First-principles data

With DFT-r2SCAN, we obtain for CuMn4Pd5 in Pmmm, No. 47 a net spin moment of 0.0 μ_B/atom.